Within HSE03, an atomically thin sheet of MoAsF (space group R3m, #160) (number of layers: 2) is found to have a theoretical E$_g$^dir of 1.695 eV. ilmenite-type ZnTiO$_3$(0001) surface (9.2 Å thick) was studied in GGA-PBEsol, where its theoretical E$_g$^dir equals 3.221 eV. As measured, bulk ZnTiO3 (R-3) has a band gap of 3.1 eV. Within HSE06@PBE, Mg4ZnO5 (space group C2/m) is found to have a theoretical E$_g$^dir of 5.686 eV. zinc-blende InN(110) surface (14.3 Å thick) was studied in HSE06, where its theoretical E$_g$^dir equals 0.861 eV. Experimentally, bulk InN (zincblende, F-43m) has a band gap of 0.61 eV (direct).